- wolframite-type ScTaO₄: SevenNet-l3i5+D3(BJ) (machine-learned potential) V/N 12 A^3/atom
- RuNi (P3m1): revTPSS (remark: doubtful: it includes the strain energy of another functional's geometry) formation energy 0.2 eV per atom
- Pt₃NiAl₄ (R3), biaxially strained by -0.5% in the (0001) plane: DFT-LDA calculated bandgap energy 0.0 eV
- V₃Co₂NiSi₃ (P3m1), uniaxial strain ε = +0.8% along [11̄00]: DFT (PBE) mean transverse strain ε_trans -0.211 %
- NiCu2Al3 (Fmm2): LAK DOS within ~0.2 eV of EF 0.410 states/eV per atom
- TiMoN₂ (P6̄m2), biaxially strained by +2% in the (0001) plane: r2SCAN meta-GGA DOS within ~0.2 eV of EF 0.332 states/eV per atom, mean Fermi speed 2.043 10⁵ m/s
- CoO (P4₂/mmc): DFT (PBE) DOS within ~0.2 eV of EF 1.079 states/eV per atom, mean Fermi speed 1.659 10⁵ m/s, spin polarization around the Fermi energy -63.36 %, maximum atom-resolved spin moment 0.347 μ_B [experiment: CoO (rock salt, Fm-3m): ordered moment 3.8 μB (for Co)]
- AgNiCu₂ (R3̄m): EAM (force field) G_VRH 29.36 GPa, polycrystalline Young's modulus (Hill) 81.16 GPa, stiffness matrix element C11 158.1 GPa, stiffness matrix element C12 90.08 GPa, stiffness matrix element C13 83.81 GPa, stiffness matrix element C33 207.4 GPa